Simulation summary

Calculations on magnesium hexafluorostannate (MgSnF₆) (Fm3̄m) with PBEsol yield a lowest optical-branch frequency at the BZ center (negative for an imaginary mode) of -39.29 cm^-1, a one-third of the trace of the high-frequency dielectric tensor of 1.942, a direction-averaged n(0) of 1.394 and an optical anisotropy Δn (ne − no) of 0.000. With HSE06, we obtain for L21 MnCu₂Al a lowest optical-branch frequency at the BZ center (negative for an imaginary mode) of 132.4 cm^-1. Calculations on Au2AgPdIn2 (P-4m2) with PBEsol yield a lowest optical-branch frequency at the BZ center (negative for an imaginary mode) of 63.15 cm^-1. Calculations on Mg3Zn2Te5 (I-4m2) (on the lattice of Cd3Zn2Te5) with HSE06 yield a lowest optical-branch frequency at the BZ center (negative for an imaginary mode) of 36.19 cm^-1. Calculations on B₂NP (P4̄m2) ((001)-plane biaxial strain: -2%) with PBEsol yield a lowest optical-branch frequency at the BZ center (negative for an imaginary mode) of 402.3 cm^-1, a directionally averaged lattice thermal conductivity κL at 300 K of 190.7 W/(m K), a phonon thermal conductivity perpendicular to the c-axis at 300 K of 191.4 W/(m K), a κL along the c axis at 300 K of 189.2 W/(m K) and a κl,avg (300 K, no isotope scattering) of 203.6 W/(m K). Calculations on ordered InP₀.₅As₀.₅ (P3m1) (+2.4% equibiaxial strain in (0001), other strain components zero) with r2SCAN yield a lowest optical-branch frequency at the BZ center (negative for an imaginary mode) of 40.00 cm^-1. Calculations on Hg₂Mg₂Se₃Te (P4̄m2) with WC yield a lowest optical-branch frequency at the BZ center (negative for an imaginary mode) of 17.22 cm^-1. Calculations on tin indium nitride (Sn₂InN) (R3m) with HSE06 yield a lowest optical-branch frequency at the BZ center (negative for an imaginary mode) of -51.79 cm^-1. With HSE06, we obtain for rutile VO2 (P42/mnm) (at 10 GPa) a lowest optical-branch frequency at the BZ center (negative for an imaginary mode) of -173.2 cm^-1. With HSE06, we obtain for Ba₃Sc₂Cu₂O₅S₂ (I4/mmm) a lowest optical-branch frequency at the BZ center (negative for an imaginary mode) of 60.11 cm^-1. Calculations on yttrium cobalt hydride (YCoH₆) (R3̄m) with HSE06 yield a lowest optical-branch frequency at the BZ center (negative for an imaginary mode) of 92.63 cm^-1. Calculations on HfZr₃Se₆Te₂ (P3m1) ((0001)-plane biaxial strain: -1.5%) with r²SCAN+D3(BJ) yield a lowest optical-branch frequency at the BZ center (negative for an imaginary mode) of 15.93 cm^-1.